Compound, Symmetry, Case, Theory, Mean density of states in a window of roughly ±0.4 eV centred on E_F [states/eV per atom]
HfInPd2, P4/mmm, "neutral In_Pd, 32-site supercell", PBEsol, 0.442
As4Hf3Sr, P6_3/mmc, "neutral Vac_As (next to 6 Hf), 48-site supercell", PBEsol, 0.332